{"formula": "CuCd3AlTe5", "sg": "P1, no. 1", "xc": "r2SCAN+rVV10", "volume [Å³/atom]": 31.3}
{"formula": "sodium niobium oxide", "sg": "Pc, no. 7", "xc": "r²SCAN", "electronic permittivity": 4.86, "lowest optical vibration at Γ [cm⁻¹]": 69, "highest vibration at Γ, with the longitudinal shift [cm⁻¹]": 917, "mean frequency of the polar vibrations [cm⁻¹]": 112}
{"formula": "In2Ga3O6N", "sg": "P3m1, no. 156", "xc": "r²SCAN", "bulk modulus [GPa]": 195}
{"formula": "Ag3Cd3In", "sg": "I4mm, no. 107", "xc": "r2SCAN, from the Fermi surface", "mean plasma frequency [eV]": 7.59}
{"formula": "potassium graphite (KC8)", "xc": "r²SCAN", "resistivity at 300 K [μΩ cm]": 10.5, "expt.": "resistivity 515 μΩ cm (along c, conductivity, first-stage graphite intercalation compound)"}
{"formula": "KTa2Co2BiSb2", "sg": "P3m1, no. 156", "xc": "r²SCAN", "magnetic moment [μB/atom]": 0.00}
{"formula": "Li2Hg", "sg": "P6222, no. 180", "xc": "r²SCAN", "formation energy [eV/atom]": -0.31}
{"formula": "ErYSe2", "sg": "P4/mmm, no. 123", "xc": "r²SCAN", "density [g/cm³]": 7.36, "energy above competing phases [meV/atom]": 10, "states at Fermi level [per eV per atom]": 0.48}
{"formula": "V4C3", "sg": "Cmmm, no. 65", "xc": "r²SCAN", "formation energy [eV/atom]": -0.58}
{"formula": "Mg3WO6", "sg": "Pc, no. 7", "xc": "r2SCAN+U", "volume [Å³/atom]": 10.2}
{"formula": "PdAu2Be3", "sg": "Cmcm, no. 63", "xc": "r²SCAN", "formation energy [eV/atom]": -0.27}
{"formula": "LuCu", "sg": "Pm-3m, no. 221", "xc": "GGA-PBEsol", "formation energy [eV/atom]": -0.27}